{"formula": "trigonal Lu2O2Se", "sg": "No. 164", "xc": "r2SCAN meta-GGA", "lowest optical phonon at the zone centre (negative if imaginary) [cm⁻¹]": 102.5, "mean electronic relative permittivity": 5.250, "long-wavelength refractive index (mean over directions)": 2.291, "birefringence (extraordinary less ordinary index)": -0.007}
{"formula": "rhombohedral In2GaNaBr6", "sg": "No. 148", "xc": "HSE06 hybrid DFT", "lowest optical phonon at the zone centre (negative if imaginary) [cm⁻¹]": 36.09}
{"formula": "orthorhombic Ga2RhZn3", "sg": "No. 71", "xc": "MACE-MPA-0 (machine-learned potential)", "lowest optical phonon at the zone centre (negative if imaginary) [cm⁻¹]": 39.00}
{"formula": "monoclinic PbCd2MgSSe3", "sg": "No. 6", "xc": "BEEF-vdW", "lowest optical phonon at the zone centre (negative if imaginary) [cm⁻¹]": 28.46}
{"formula": "PbTa2O6", "sg": "P4/mmm", "case": "+2.25% uniaxial strain along [001], other dimensions held", "xc": "DFT (PBEsol)", "remark": "doubtful: two programs disagree under PBEsol", "lowest optical phonon at the zone centre (negative if imaginary) [cm⁻¹]": -79.17}
{"formula": "tetragonal Mo2W2Si7Ge", "sg": "No. 107", "case": "at 4.5 GPa", "xc": "PET-MAD-S 1.6 (machine-learned potential)", "lowest optical phonon at the zone centre (negative if imaginary) [cm⁻¹]": 153.9}
{"formula": "orthorhombic Pt2Nb5Ta3", "sg": "No. 38", "case": "+3.6% shear strain between [010] and [100]", "xc": "DFT (PBEsol)", "lowest optical phonon at the zone centre (negative if imaginary) [cm⁻¹]": 46.87}
{"formula": "monoclinic Au2ThK2Te4", "sg": "No. 12", "xc": "DFT (PBEsol)", "lowest optical phonon at the zone centre (negative if imaginary) [cm⁻¹]": 11.57}
{"formula": "tetragonal Cu4Ti3", "sg": "No. 139", "case": "-2% biaxial strain in the (001) plane", "xc": "DFT (PBEsol)", "lowest optical phonon at the zone centre (negative if imaginary) [cm⁻¹]": 118.1}
{"formula": "Al3AsSb2", "sg": "I-4m2", "case": "+3% uniaxial strain along [001]", "xc": "r2SCAN meta-GGA", "lowest optical phonon at the zone centre (negative if imaginary) [cm⁻¹]": 67.83, "mean lattice thermal conductivity at 300 K [W/(m K)]": 41.85, "lattice thermal conductivity across the c axis at 300 K [W/(m K)]": 45.60, "mean lattice thermal conductivity at 300 K with a single isotope of each element [W/(m K)]": 43.38}
{"formula": "orthorhombic NbTa2ZrB4", "sg": "No. 25", "xc": "PET-MAD-S 1.6 (machine-learned potential)", "lowest optical phonon at the zone centre (negative if imaginary) [cm⁻¹]": 115.5}
{"formula": "tetragonal Cd3La2Ca", "sg": "No. 123", "case": "on the lattice of CaLa2Zn3", "xc": "SevenNet-0 (machine-learned potential)", "lowest optical phonon at the zone centre (negative if imaginary) [cm⁻¹]": 48.87}
{"formula": "3R-NbS2", "sg": "R3m", "xc": "rVV10", "lowest optical phonon at the zone centre (negative if imaginary) [cm⁻¹]": 202.8}
{"formula": "hexagonal AgCsS", "sg": "No. 194", "xc": "DFT (PBEsol)", "lowest optical phonon at the zone centre (negative if imaginary) [cm⁻¹]": 46.99}
{"formula": "H4SnP2F2", "sg": "C2/m", "case": "-2% biaxial strain in the (001) plane", "xc": "HSE06+D3(BJ)", "lowest optical phonon at the zone centre (negative if imaginary) [cm⁻¹]": 68.34}
{"formula": "ZnV2O6", "sg": "Amm2", "case": "at 2 GPa", "xc": "DFT (PBEsol)", "lowest optical phonon at the zone centre (negative if imaginary) [cm⁻¹]": 14.97, "mean electronic relative permittivity": 4.170, "long-wavelength refractive index (mean over directions)": 2.042}
{"formula": "tetragonal SnWTiHf", "sg": "No. 99", "xc": "PET-OMat-S (machine-learned potential)", "lowest optical phonon at the zone centre (negative if imaginary) [cm⁻¹]": 111.3}
{"formula": "cubic TaHf", "sg": "No. 227", "case": "on the lattice of HfW", "xc": "r2SCAN meta-GGA", "lowest optical phonon at the zone centre (negative if imaginary) [cm⁻¹]": 43.18}
{"formula": "tetragonal HgCd4SeTe4", "sg": "No. 82", "case": "+2.4% uniaxial strain along [110], other dimensions held", "xc": "PET-MAD-S 1.6 (machine-learned potential)", "lowest optical phonon at the zone centre (negative if imaginary) [cm⁻¹]": 31.17}
{"formula": "trigonal Al2GaScN4", "sg": "No. 156", "case": "at 3 GPa", "xc": "DFT (PBEsol)", "lowest optical phonon at the zone centre (negative if imaginary) [cm⁻¹]": 110.5, "mean lattice thermal conductivity at 300 K [W/(m K)]": 70.97, "lattice thermal conductivity across the c axis at 300 K [W/(m K)]": 90.51, "lattice thermal conductivity along the c axis at 300 K [W/(m K)]": 31.91, "mean lattice thermal conductivity at 300 K with a single isotope of each element [W/(m K)]": 72.63}
{"formula": "In3Ga2P2Sb3", "sg": "R3m", "xc": "DFT (PBEsol)", "lowest optical phonon at the zone centre (negative if imaginary) [cm⁻¹]": 26.74}
{"formula": "monoclinic ZrSSe", "sg": "No. 11", "case": "-0.75% biaxial strain in the (100) plane", "xc": "r²SCAN+D3(BJ)", "lowest optical phonon at the zone centre (negative if imaginary) [cm⁻¹]": 69.27}
{"formula": "wurtzite ZnO", "sg": "No. 186", "xc": "r2SCAN meta-GGA", "lowest optical phonon at the zone centre (negative if imaginary) [cm⁻¹]": 92.09}
{"formula": "trigonal In2Pd4Mg3", "sg": "No. 164", "xc": "DFT (PBEsol)", "lowest optical phonon at the zone centre (negative if imaginary) [cm⁻¹]": 54.87, "resistivity from phonons at 300 K (in the basal plane) [μΩ cm]": 8.968, "resistivity from phonons at 300 K (along c) [μΩ cm]": 16.96, "electron-phonon coupling constant λ": 0.405, "electrons' mean free path at 300 K [nm]": 11.27}